Computed values

Q: What does r2SCAN+rVV10 give for MoF6 adsorbed on fluorinated monoclinic HfO2(-111), with 18.3 F per nm² (coverage 0.76 per nm², intact) (remark: not checked against measurements; the surface is metastable, as it has a lower form; a bond of the surface opens)?
A: The adsorbate binding energy Eb (more negative = stronger binding) is -0.54 eV.

Q: What does HSE06-D3//r2SCAN+rVV10 give for CoCp(CO)2 adsorbed on Si(111), with one H on each top Si atom (coverage 0.87 per nm², intact) (remark: not checked against measurements)?
A: The adsorbate binding energy Eb (more negative = stronger binding) is -0.49 eV.

Q: What does ωB97M-V//r2SCAN+rVV10 give for dicobalt hexacarbonyl tert-butylacetylene adsorbed on α-cristobalite SiO2(101) with 2.4 OSiMe3 and 2.4 OH per nm² (coverage 0.61 per nm², intact) (remark: not checked against measurements; one of several forms of this termination)?
A: The adsorbate binding energy Eb (more negative = stronger binding) is -0.75 eV.

Task: estimate the r2SCAN+rVV10 result for EtCOOH adsorbed on hydroxylated α-Al2O3(0001), with 15.3 bridging OH per nm² (coverage 0.73 per nm², intact) (remark: not checked against measurements).
Answer: adsorbate binding energy Eb (more negative = stronger binding) -1.04 eV

Q: What does HSE06-D3//r2SCAN+rVV10 give for (2,4-dimethylpentadienyl)(ethylcyclopentadienyl)ruthenium adsorbed on bare Cu2O(111) (coverage 0.81 per nm², intact) (remark: not checked against measurements; the surface is metastable, as it has a lower form)?
A: The adsorbate binding energy Eb (more negative = stronger binding) is -1.85 eV.

Q: What does RPBE//rev-vdW-DF2 give for Ru(C2H5)Cp(CO)2 adsorbed on Ru(0001) precovered with 5.0 O per nm² (1.59 nm² cell) (remark: the same calculation in rev-vdW-DF2 missed its lab check on clean surfaces)?
A: The adsorption energy ΔE_ads (exothermic negative) is 0.35 eV and the ΔE_ads relative to the clean surface (positive = weaker adsorption) is 0.69 eV.

Q: What does r2SCAN+rVV10//rev-vdW-DF2 give for HCl adsorbed on Mo(110) precovered with 5.3 Cl per nm² (1.12 nm² cell) (remark: the same calculation in rev-vdW-DF2 missed its lab check on clean surfaces; an adsorbed state may be short-lived)?
A: The adsorption energy ΔE_ads (exothermic negative) is -0.34 eV and the ΔE_ads relative to the clean surface (positive = weaker adsorption) is 0.09 eV.

Q: What does RPBE-D3//r2SCAN+rVV10 give for CO adsorbed on hydroxylated anatase TiO2(001), with 4.7 terminal OH per nm² (coverage 0.78 per nm², intact) (remark: not checked against measurements; the real surface's reconstruction is left out)?
A: The adsorbate binding energy Eb (more negative = stronger binding) is -0.25 eV.